Q: What does RPBE on rescaled rev-vdW-DF2 geometries give for a substitutional N impurity at a lattice site 4.2 Å beneath the (0001) surface of Ru (N moves off-site on relaxation) (remark: the same calculation in rev-vdW-DF2 missed its lab check on pure metals)?
A: The ΔE for host + NH3(g) → host with N in place of one Ru + 3/2 H2(g) + Ru(s) is 4.33 eV.

Q: What does rev-vdW-DF2 give for Pt_Al in Al3Ti(110) (Al termination, depth 4.0 Å) (Pt moves off-site on relaxation) (remark: this method missed its lab check on pure metals)?
A: The energy to replace one aluminum atom with platinum using the elemental solids as reservoirs is -0.05 eV.

Task: estimate the BEEF-vdW on rescaled rev-vdW-DF2 geometries result for Ag in place of one Al atom 5.8 Å below the Al-terminated RuAl(100) surface (remark: the same calculation in rev-vdW-DF2 missed its lab check on pure metals).
Answer: energy to replace one aluminum atom with silver using the elemental solids as reservoirs 3.58 eV

Q: What does BEEF-vdW on rescaled rev-vdW-DF2 geometries give for Pd_Mo in MoSi2(112) (tetragonal, Si-terminated, site depth 1.1 Å) (remark: the same calculation in rev-vdW-DF2 missed its lab check on pure metals; metastable, as a structure with a displaced host atom lies lower)?
A: The energy to replace one molybdenum atom with palladium using the elemental solids as reservoirs is 0.91 eV and the energy change on moving the impurity to this site from an equivalent site 5.0 Å below the surface is -0.92 eV.

Q: What does BEEF-vdW on rescaled rev-vdW-DF2 geometries give for Ru substituting for one Ni atom 5.2 Å beneath the (100) surface of ferromagnetic Ni (remark: the same calculation in rev-vdW-DF2 missed its lab check on pure metals)?
A: The Ru_Ni defect formation energy (μ_Ru from solid Ru, μ_Ni from ferromagnetic bulk Ni) is 0.44 eV.

Task: estimate the BEEF-vdW on rescaled rev-vdW-DF2 geometries result for a γ-TiAl(110) slab with one Hf-for-Al substitution in the top atomic layer of its Al-terminated surface (Miller indices refer to the four-atom cell) (remark: the same calculation in rev-vdW-DF2 missed its lab check on pure metals).
Answer: energy to replace one aluminum atom with hafnium using the elemental solids as reservoirs 1.07 eV and energy change on moving the impurity to this site from an equivalent site 5.5 Å below the surface -0.36 eV

Task: estimate the RPBE on rescaled rev-vdW-DF2 geometries result for a substitutional B impurity at a lattice site 1.8 Å beneath the (100) surface of Ir (B moves off-site on relaxation) (remark: the same calculation in rev-vdW-DF2 missed its lab check on pure metals; the real surface reconstructs, unlike this one).
Answer: ΔE for host + BH3(g) → host with B in place of one Ir + 3/2 H2(g) + Ir(s) -0.98 eV and energy change on moving the impurity to this site from an equivalent site 3.8 Å below the surface -1.63 eV

Task: estimate the RPBE on rescaled rev-vdW-DF2 geometries result for the Al-terminated θ-CuAl2(001) surface with one Al atom at 2.3 Å depth replaced by Mo (remark: the same calculation in rev-vdW-DF2 missed its lab check on pure metals).
Answer: energy to replace one aluminum atom with molybdenum using the elemental solids as reservoirs 0.92 eV and energy change on moving the impurity to this site from an equivalent site 4.7 Å below the surface 0.24 eV

Task: estimate the r2SCAN+rVV10 on rescaled rev-vdW-DF2 geometries result for one Br atom filling a single Ni vacancy 4.0 Å beneath the Ni/Si-terminated (111) facet of NiSi (indices refer to a cell with b < a < c) (remark: the same calculation in rev-vdW-DF2 missed its lab check on pure metals; metastable, as a structure with a displaced host atom lies over 1 eV lower).
Answer: E_sub (Br from HBr(g) − ½ H2(g), Ni to FM bulk Ni) 5.75 eV

Task: estimate the r2SCAN+rVV10 on rescaled rev-vdW-DF2 geometries result for Sb_Si in NiSi2(111) (Si termination, depth 1.4 Å) (remark: the same calculation in rev-vdW-DF2 missed its lab check on pure metals; metastable, as the impurity lies lower away from the site).
Answer: ΔE for host + SbH3(g) → host with Sb in place of one Si + 3/2 H2(g) + Si(s) 0.73 eV and energy change on moving the impurity to this site from an equivalent site 4.6 Å below the surface -0.01 eV

Task: estimate the BEEF-vdW on rescaled rev-vdW-DF2 geometries result for Ga_W in the outermost atomic layer of W(100) (remark: the same calculation in rev-vdW-DF2 missed its lab check on pure metals).
Answer: ΔE for host + GaH3(g) → host with Ga in place of one W + 3/2 H2(g) + W(s) -2.78 eV and energy change on moving the impurity to this site from an equivalent site 4.6 Å below the surface -2.58 eV

Task: estimate the rev-vdW-DF2 result for B in place of one W atom 1.2 Å below the Si-terminated tetragonal WSi2(112) surface (B relaxes off the site) (remark: this method missed its lab check on pure metals; metastable, as a structure with a displaced host atom lies lower).
Answer: ΔE for host + BH3(g) → host with B in place of one W + 3/2 H2(g) + W(s) 2.44 eV and energy change on moving the impurity to this site from an equivalent site 5.1 Å below the surface -0.90 eV

Q: What does RPBE on rescaled rev-vdW-DF2 geometries give for P_Si in CoSi2(111) (Si termination, depth 4.5 Å) (remark: the same calculation in rev-vdW-DF2 missed its lab check on pure metals; the thin clean slab is slightly more stable with its upper planes slid)?
A: The ΔE for host + PH3(g) → host with P in place of one Si + 3/2 H2(g) + Si(s) is 0.26 eV and the energy change on moving the impurity to this site from an equivalent site 6.1 Å below the surface is 0.01 eV.

Q: What does rev-vdW-DF2 give for a substitutional Ge impurity at a lattice site 1.8 Å beneath the (100) surface of Cu (remark: this method missed its lab check on pure metals)?
A: The energy to replace one copper atom with germanium using the elemental solids as reservoirs is 0.14 eV and the energy change on moving the impurity to this site from an equivalent site 5.4 Å below the surface is 0.15 eV.

Q: What does RPBE on r2SCAN geometries give for K at an Ta site in a-Ru50Ta50 (average over sites) (remark: not checked against measurements; a learned potential made the glass; only 2 sites gave a value)?
A: The substitution energy relative to bulk K and bulk Ta is 5.31 eV.

Task: estimate the r2SCAN+rVV10 on rescaled rev-vdW-DF2 geometries result for Si in place of one Ti atom 5.1 Å below the Si/Ti-terminated Ti5Si3(0001) surface (Si moves off-site on relaxation) (remark: the same calculation in rev-vdW-DF2 missed its lab check on pure metals; the slab may have a lower magnetic state).
Answer: energy to replace one titanium atom with silicon using the elemental solids as reservoirs 2.50 eV

Task: estimate the BEEF-vdW on rescaled rev-vdW-DF2 geometries result for Sn in place of one Rh atom 3.3 Å below the Si-terminated MnP-type RhSi(011) surface (axes b < a < c) (remark: the same calculation in rev-vdW-DF2 missed its lab check on pure metals; a whole plane shifted sideways, so it may depend on the slab's size).
Answer: E_sub (Sn replacing Rh, solid α-Sn and solid Rh references) 3.06 eV

Q: What does RPBE on rescaled rev-vdW-DF2 geometries give for Mo in place of one Si atom 1.5 Å below the Si-terminated IrSi(011) surface (axes b < a < c) (remark: the same calculation in rev-vdW-DF2 missed its lab check on pure metals; a whole plane shifted sideways, so it may depend on the slab's size)?
A: The energy to replace one silicon atom with molybdenum using the elemental solids as reservoirs is 2.03 eV.

Q: What does r2SCAN+rVV10 on rescaled rev-vdW-DF2 geometries give for C in place of one Ti atom in the top plane of the Si/Ti-terminated C54-TiSi2(131) surface (carbon atom shifts off its nominal site on relaxing, crystal axes a < b < c) (remark: the same calculation in rev-vdW-DF2 missed its lab check on pure metals; metastable, as the impurity lies lower away from the site)?
A: The reaction energy for C substitution on the Ti site, consuming CH4(g) and producing 2 H2(g) and Ti(s) is 4.42 eV and the energy change on moving the impurity to this site from an equivalent site 4.6 Å below the surface is -2.23 eV.

Task: estimate the RPBE on rescaled rev-vdW-DF2 geometries result for Mo_Pt in the outermost atomic layer of Pt(111) (remark: the same calculation in rev-vdW-DF2 missed its lab check on pure metals).
Answer: energy to replace one platinum atom with molybdenum using the elemental solids as reservoirs -0.71 eV and energy change on moving the impurity to this site from an equivalent site 4.6 Å below the surface 1.04 eV

Q: What does BEEF-vdW on rescaled rev-vdW-DF2 geometries give for a substitutional Pt impurity at a lattice site 4.3 Å beneath the (111) surface of Rh (remark: the same calculation in rev-vdW-DF2 missed its lab check on pure metals)?
A: The energy to replace one rhodium atom with platinum using the elemental solids as reservoirs is -0.05 eV.

Q: What does BEEF-vdW on rescaled rev-vdW-DF2 geometries give for one Cl atom filling a single Al vacancy 2.2 Å beneath the Al/Ir-terminated (110) facet of IrAl (remark: the same calculation in rev-vdW-DF2 missed its lab check on pure metals)?
A: The reaction energy for substituting Cl for Al, consuming HCl(g) and yielding ½ H2(g) and Al(s) is 6.33 eV and the energy change on moving the impurity to this site from an equivalent site 4.4 Å below the surface is -0.93 eV.

Q: What does BEEF-vdW on rescaled rev-vdW-DF2 geometries give for Si in place of one Zr atom 4.6 Å below the Si-terminated ZrSi2(021) surface (axes c < a < b) (remark: the same calculation in rev-vdW-DF2 missed its lab check on pure metals; metastable, as a structure with a displaced host atom lies lower)?
A: The energy to replace one zirconium atom with silicon using the elemental solids as reservoirs is 4.69 eV.

Q: What does r2SCAN+rVV10 on rescaled rev-vdW-DF2 geometries give for one Mg atom filling a single Al vacancy 4.2 Å beneath the Al/Ni-terminated (110) facet of NiAl (remark: the same calculation in rev-vdW-DF2 missed its lab check on pure metals)?
A: The energy to replace one aluminum atom with magnesium using the elemental solids as reservoirs is 1.05 eV.

Task: estimate the RPBE on rescaled rev-vdW-DF2 geometries result for As in place of one Si atom in the top plane of the Ru/Si-terminated CsCl-type RuSi(110) surface (remark: the same calculation in rev-vdW-DF2 missed its lab check on pure metals).
Answer: ΔE for host + AsH3(g) → host with As in place of one Si + 3/2 H2(g) + Si(s) -0.23 eV and energy change on moving the impurity to this site from an equivalent site 4.2 Å below the surface -1.33 eV

Q: What does RPBE on rescaled rev-vdW-DF2 geometries give for Ag substituting for one Sc atom at a depth of 4.9 Å in Al/Sc-terminated Al3Sc(111) (remark: the same calculation in rev-vdW-DF2 missed its lab check on pure metals)?
A: The energy to replace one scandium atom with silver using the elemental solids as reservoirs is 2.54 eV.

Q: What does r2SCAN+rVV10 on rescaled rev-vdW-DF2 geometries give for Sb substituting for one Si atom in the outermost atomic layer of Si-terminated PtSi(011) (indices refer to a cell with b < a < c) (remark: the same calculation in rev-vdW-DF2 missed its lab check on pure metals)?
A: The ΔE for host + SbH3(g) → host with Sb in place of one Si + 3/2 H2(g) + Si(s) is -2.07 eV and the energy change on moving the impurity to this site from an equivalent site 5.1 Å below the surface is -2.33 eV.

Q: What does BEEF-vdW on rescaled rev-vdW-DF2 geometries give for one O atom filling a single Al vacancy 4.1 Å beneath the Al/Co-terminated (110) facet of CoAl (O moves off-site on relaxation) (remark: the same calculation in rev-vdW-DF2 missed its lab check on pure metals)?
A: The substitution energy of O for Al (O referenced to gas-phase H2O minus H2, Al to solid Al) is 4.59 eV.

Task: estimate the BEEF-vdW on rescaled rev-vdW-DF2 geometries result for Hf substituting for one Nb atom at a depth of 0.7 Å in Si-terminated NbSi2(10-12) (remark: the same calculation in rev-vdW-DF2 missed its lab check on pure metals).
Answer: energy to replace one niobium atom with hafnium using the elemental solids as reservoirs 0.11 eV and energy change on moving the impurity to this site from an equivalent site 4.1 Å below the surface -0.20 eV

Task: estimate the r²SCAN result for Pd at an Ta site in a-Ta4N5 (average over sites) (remark: not checked against measurements; a learned potential made the glass).
Answer: substitution energy relative to bulk Pd and bulk Ta 1.81 eV

Q: What does r2SCAN+rVV10 on rescaled rev-vdW-DF2 geometries give for As_Al in Al3Ta(110) (Al termination, depth 4.0 Å) (remark: the same calculation in rev-vdW-DF2 missed its lab check on pure metals)?
A: The ΔE for host + AsH3(g) → host with As in place of one Al + 3/2 H2(g) + Al(s) is 0.36 eV.

Task: estimate the RPBE on rescaled rev-vdW-DF2 geometries result for Sb in place of one Al atom 4.3 Å below the Al/Rh-terminated RhAl(110) surface (remark: the same calculation in rev-vdW-DF2 missed its lab check on pure metals).
Answer: ΔE for host + SbH3(g) → host with Sb in place of one Al + 3/2 H2(g) + Al(s) 1.75 eV